Computed values

Ru(0001), with a full layer of H in fcc hollows, C atom (in C8H22N2Si; bonded to N and 3 C; C-N 1.48 Å, C-C 1.53 Å) of reacted SiH2(NHtBu)2 (turned into C8H23N2Si (with H from the slab, on Ru)), coverage 0.63 per nm² / PBEsol ΔSCF on r²SCAN+rVV10 geometries (remark: its lab check passed, but had no case like this; other products may be lower; the hole is probably overscreened in this small cell; a charge-transfer final state, so the main line may lie higher) / C 1s binding energy (referenced to the Fermi level, calibrated to one measured line): 286.67 eV
amorphous HfO2 with 6.7 OH per nm², C atom (in C6H17HfN2O; bonded to 2 H, N and C; 2.5 Å above the adsorbate-free surface's top heavy atom) of the adsorbed product of the step O-Hf(NEtMe)3* + H2O → O-Hf(NEtMe)2(OH)* + HNEtMe (earlier: Hf(NEtMe)4 binds at O-H and loses NEtMe as HNEtMe), coverage 0.84 per nm² / PBEsol ΔSCF on r²SCAN+rVV10 geometries (remark: its lab check passed, but had no case like this; one small patch, and a learned potential made the glass; the product may have lower forms) / C 1s binding energy (referenced to the vacuum level of the adsorbate-free surface, calibrated to one measured line): 289.74 eV
α-cristobalite SiO2(101) with 2.4 OSiMe3 and 2.4 OH per nm², C atom (in a molecule with no bond to the surface; bonded to H and 2 C; one of 4 alike) of intact adsorbed benzotriazole, coverage 0.61 per nm² / r²SCAN ΔSCF on r²SCAN+rVV10 geometries (remark: its lab check passed, but had no case like this; one of several forms of this termination) / C 1s binding energy (referenced to the vacuum level of the adsorbate-free surface, calibrated to one measured line): 289.92 eV
clean NiSi(010) surface (indexed in Pnma with b as the shortest axis), C atom (bonded to H, 2 C and Hf; one of 5 alike) of intact adsorbed HfCp(NMe2)3, surface concentration Γ = 0.44 nm⁻² / r²SCAN ΔSCF on r²SCAN+rVV10 geometries (remark: its lab check passed, but had no case like this; the thin slab distorts; the surface is metastable, as it has a lower form; a charge-transfer final state, so the main line may lie higher) / C 1s binding energy (referenced to the Fermi level, calibrated to one measured line): 285.30 eV
uncovered (111) face of platinum, C atom (in C11H10Co2O5; bonded to O and Co; C-O 1.14 Å, C-Co 1.75 Å) of the adsorbed product of the step CCTBA → CO* + C11H10Co2O5* (CCTBA dissociates at its Co-C bond), surface concentration Γ = 0.94 nm⁻² / r²SCAN ΔSCF on r²SCAN+rVV10 geometries (remark: its lab check passed, but had no case like this; the program warned about the relaxation's electronic state; the product may have lower forms) / C 1s binding energy (referenced to the Fermi level, calibrated to one measured line): 285.80 eV
clean Si(111) 2×2, adatom/rest-atom reconstructed, C atom (in C2H5S; bonded to 2 H, C and S) of reacted EtSH (split into C2H5S (on Si) and H (on Si)), surface concentration Γ = 0.65 nm⁻² / r²SCAN ΔSCF on r²SCAN+rVV10 geometries (remark: its lab check passed, but had no case like this; the real surface's full reconstruction is left out; other products may be lower) / C 1s binding energy (referenced to the vacuum level of the adsorbate-free surface, calibrated to one measured line): 289.90 eV
beta-Ga2O3 (010) (clean surface), C atom (bonded to H and 2 C; one of 5 alike) of intact adsorbed aniline, surface concentration Γ = 0.73 nm⁻² / HSE06 ΔSCF on r²SCAN+rVV10 geometries (remark: its lab check passed, but had no case like this; the surface is metastable, as it has a lower form) / C 1s binding energy (referenced to the vacuum level of the adsorbate-free surface, calibrated to one measured line): 291.09 eV
clean (001)-oriented monoclinic ZrO2 surface, C atom (in C5H7O2; bonded to H and 2 C) of reacted acetylacetone (enol) (split into C5H7O2 (on Zr) and H (on O)), surface concentration Γ = 0.93 nm⁻² / HSE06 ΔSCF on r²SCAN+rVV10 geometries (remark: its lab check passed, but had no case like this; the surface is metastable, as it has a lower form; other products may be lower) / C 1s binding energy (referenced to the vacuum level of the adsorbate-free surface, calibrated to one measured line): 290.36 eV
bare cubic TaN(100), distorted, C atom (bonded to 3 H and C; one of 4 alike) of intact adsorbed Hf(NEtMe)4, coverage 0.65 per nm² / RPBE ΔSCF on r²SCAN+rVV10 geometries (remark: its lab check passed, but had no case like this; the thin slab distorts; the surface is metastable, as it has a lower form; the slab is probably too thin, so it may be 0.4 eV off; the hole is probably overscreened in this small cell; a charge-transfer final state, so the main line may lie higher) / C 1s binding energy (referenced to the Fermi level, calibrated to one measured line): 286.34 eV
amorphous Ta2O5 surface at a coverage of 4.7 OH per nm², C atom (in C9H21O3Ti; bonded to 3 H and C; one of 6 alike) of the adsorbed product of the step O-H* + Ti(OiPr)4 → O-Ti(OiPr)3* + iPrOH, surface concentration Γ = 0.79 nm⁻² / r²SCAN ΔSCF on r²SCAN+rVV10 geometries (remark: its lab check passed, but had no case like this; one small patch, and a learned potential made the glass; the surface is metastable, as it has a lower form; the product may have lower forms) / C 1s binding energy (referenced to the vacuum level of the adsorbate-free surface, calibrated to one measured line): 289.45 eV
uncovered (111) face of iridium, C atom (in C2H5; bonded to 2 H and C, and to Ir of the surface; one of 2 alike) of reacted GaEt3 (split into C2H5Ga (on Ir) and 2 × C2H5 (on Ir)), surface concentration Γ = 0.98 nm⁻² / RPBE ΔSCF on r²SCAN+rVV10 geometries (remark: its lab check passed, but had no case like this; other products may be lower) / C 1s binding energy (referenced to the Fermi level, calibrated to one measured line): 283.06 eV
clean TiN(100), C atom (in CH3; bonded to 3 H, and to Ti of the surface) of the adsorbed product of the step AlMe2(OiPr) → AlMe(OiPr)* + Me*, surface concentration Γ = 0.86 nm⁻² / RPBE ΔSCF on r²SCAN+rVV10 geometries (remark: its lab check passed, but had no case like this; the program warned about the relaxation's electronic state; the product may have lower forms; the hole is probably overscreened in this small cell) / C 1s binding energy (referenced to the Fermi level, calibrated to one measured line): 283.20 eV
TiSi2(001) (Strukturbericht C54, clean surface), C atom (in C5H5; bonded to H and 2 C, and to Ti of the surface; one of 5 alike) of reacted TiCp(NMe2)3 (split into C6H18N3Ti (on Si and Ti) and C5H5 (on Ti)), surface concentration Γ = 0.64 nm⁻² / PBEsol ΔSCF on r²SCAN+rVV10 geometries (remark: its lab check passed, but had no case like this; the thin slab distorts; the surface is metastable, as it has a lower form; other products may be lower) / C 1s binding energy (referenced to the Fermi level, calibrated to one measured line): 284.52 eV
hydroxylated wurtzite ZnO(0001) surface with 5.6 OH per nm² in bridge sites, C atom (in C2H7O3Sn; bonded to 3 H and O; one of 2 alike) of the adsorbed product of the step O-Sn(OMe)3* + H2O → O-Sn(OH)(OMe)2* + MeOH (earlier: Sn(OMe)4 monomer binds at O-H and loses OMe as MeOH), surface concentration Γ = 0.92 nm⁻² / HSE06 ΔSCF on r²SCAN+rVV10 geometries (remark: its lab check passed, but had no case like this; the slab has an unscreened polarization field; the slab's own field lowers the top's lines by roughly 0.2 eV against the substrate's; the product may have lower forms) / C 1s binding energy (referenced to the vacuum level of the adsorbate-free surface, calibrated to one measured line): 289.53 eV
uncovered (111) face of aluminum, C atom (bonded to 2 C and O, and to Al of the surface) of intact adsorbed hexafluoroacetylacetone (enol), surface concentration Γ = 0.91 nm⁻² / RPBE ΔSCF on r²SCAN+rVV10 geometries (remark: its lab check passed, but had no case like this) / C 1s binding energy (referenced to the Fermi level, calibrated to one measured line): 286.07 eV
bare β-Si3N4(0001), C atom (bonded to 3 H and Si; C-Si 1.85 Å; one of 5 alike) of intact adsorbed SiMe3(NHSiMe3), coverage 0.67 per nm² / HSE06 ΔSCF on r²SCAN+rVV10 geometries (remark: its lab check passed, but had no case like this; the surface is metastable, as it has a lower form; at best metastable, as a reacted form is lower) / C 1s binding energy (referenced to the vacuum level of the adsorbate-free surface, calibrated to one measured line): 290.26 eV
uncovered (110) face of tungsten, C atom (bonded to H and 2 C, and to 3 W of the surface; one of 2 alike) of intact adsorbed MgCp2, surface concentration Γ = 0.88 nm⁻² / r²SCAN ΔSCF on r²SCAN+rVV10 geometries (remark: its lab check passed, but had no case like this; partly dissociated, with a bond stretched by over 18%) / C 1s binding energy (referenced to the Fermi level, calibrated to one measured line): 284.69 eV
uncovered (100) face of Si0.5Ge0.5, reconstructed into asymmetric dimers with primitive (2×2) periodicity, C atom (bonded to 3 C) of intact adsorbed Ru(EtCp)2, surface concentration Γ = 0.82 nm⁻² / PBEsol ΔSCF on r²SCAN+rVV10 geometries (remark: its lab check passed, but had no case like this; one random arrangement of the alloy; partly dissociated, with a bond stretched by over 18%; less sure, as electrons probably drifted into a level that the hole pulls down) / C 1s binding energy (referenced to the vacuum level of the adsorbate-free surface, calibrated to one measured line): 289.18 eV
uncovered (111) face of palladium, C atom (bonded to O and 2 C, and to Pd of the surface; C-O 1.35 Å, C-C 1.43 to 1.52 Å, C-surface Pd 2.16 Å) of intact adsorbed hexafluoroacetylacetone (enol), surface concentration Γ = 0.95 nm⁻² / RPBE ΔSCF on r²SCAN+rVV10 geometries (remark: its lab check passed, but had no case like this) / C 1s binding energy (referenced to the Fermi level, calibrated to one measured line): 285.87 eV
bare zinc-blende ZnS(110), C atom (bonded to 2 H, O and C) of intact adsorbed EtOH, surface concentration Γ = 0.82 nm⁻² / HSE06 ΔSCF on r²SCAN+rVV10 geometries (remark: its lab check passed, but had no case like this) / C 1s binding energy (referenced to the vacuum level of the adsorbate-free surface, calibrated to one measured line): 292.08 eV
bare Rh(111), C atom (bonded to 2 H and 2 C) of intact adsorbed CpH, coverage 1.01 per nm² / RPBE ΔSCF on r²SCAN+rVV10 geometries (remark: its lab check passed, but had no case like this) / C 1s binding energy (referenced to the Fermi level, calibrated to one measured line): 284.23 eV
hydroxylated SnO2(110) surface of rutile carrying 4.7 terminal plus 4.7 bridging OH per nm², C atom (in C2H5O; bonded to 3 H and C) of the adsorbed product of the step OH* + EtOH → OEt* + H2O, surface concentration Γ = 0.78 nm⁻² / PBEsol ΔSCF on r²SCAN+rVV10 geometries (remark: its lab check passed, but had no case like this; the product may have lower forms) / C 1s binding energy (referenced to the vacuum level of the adsorbate-free surface, calibrated to one measured line): 289.71 eV
hydroxylated anatase TiO2(001) surface (4.7 terminal OH/nm²), C atom (bonded to H, C and N; one of 2 alike) of intact adsorbed 1,3-dimethylimidazol-2-ylidene, surface concentration Γ = 0.78 nm⁻² / HSE06 ΔSCF on r²SCAN+rVV10 geometries (remark: the real surface's full reconstruction is left out; at best metastable, as a reacted form is lower) / C 1s binding energy (referenced to the vacuum level of the adsorbate-free surface, calibrated to one measured line): 291.51 eV
F-covered AlN(0001) (3 F per 4 topmost Al), C atom (bonded to 3 H and Si; one of 2 alike) of intact adsorbed SiMe3(NMe2), surface concentration Γ = 1.00 nm⁻² / HSE06 ΔSCF on r²SCAN+rVV10 geometries (remark: its lab check passed, but had no case like this; the slab has an unscreened polarization field; the slab's own field lowers the top's lines by roughly 0.55 eV against the substrate's; a bond of the surface opens) / C 1s binding energy (referenced to the vacuum level of the adsorbate-free surface, calibrated to one measured line): 289.71 eV